compound & case & functional & remark & result \\
\hline
Ge(001)-(2×1):Cl surface, apart from the reacting sites & reaction C2H2(g) → C2H2* (addition to dangling bonds; one C atom bonds to each site) at the two atoms of one dimer (bare Ge and bare Ge), 2.56 nm² cell & r2SCAN+rVV10 & - & zero-point vibrational contribution to the activation energy out of the adsorbed precursor state -0.02 eV; ZPE correction to the apparent activation barrier, measured from the separated reactants 0.02 eV; ZPE shift of the initial-state adsorption energy (before reaction) 0.03 eV; zero-point energy correction to the reaction energy from the separated reactants to the product 0.13 eV \\
short-circuited metal-insulator-metal stack (metal: Pt(111), insulator: wurtzite Al$_{0.67}$Sc$_{0.33}$N(0001)) & 8 cation planes thick, ordered alloy with zigzag chains of the rarer cation, fcc Pt strained to fit the film, abrupt single-domain model, polarized from bottom to top, with one added N atom in the top electrode, one per 55 Å², neutral cell, planes counted from the interface that the polarization points away from & r2SCAN+rVV10 & not checked against measurements & out-of-plane polar cation–anion displacement δ$_z$ in cation plane 1 0.44 Å; out-of-plane polar cation–anion displacement δ$_z$ in cation plane 2 0.51 Å; out-of-plane polar cation–anion displacement δ$_z$ in cation plane 3 0.51 Å; out-of-plane polar cation–anion displacement δ$_z$ in cation plane 4 0.51 Å; out-of-plane polar cation–anion displacement δ$_z$ in cation plane 5 0.51 Å; out-of-plane polar cation–anion displacement δ$_z$ in cation plane 6 0.51 Å \\
diffusion of the pair of substitutional Mn and a vacancy on Si sites along the Σ11 (113)[1-10] symmetric tilt grain boundary in fluorite NiSi2 & - & PBEsol & not checked against measurements & activation energy for migration along [1$\bar{1}$0] 1.58 eV; activation energy for migration along [33$\bar{2}$] 1.98 eV; lowest-direction migration energy relative to bulk 0.30 eV; migration barrier in the easiest direction minus the bulk's, plus the segregation energy -0.35 eV \\
WO$_2$Cl$_2$ on the Si-terminated tetragonal WSi$_2$(112) surface at an initial W coverage of 18.5 atoms/nm² & 1.24 nm² cell & optB88-vdW//rev-vdW-DF2 & the same calculation in rev-vdW-DF2 missed its lab check on clean surfaces; the surface itself rearranges; an adsorbed state may be short-lived; it may split as it lands; the layer is metastable & E$_{ads}$ (negative if bound) -7.83 eV \\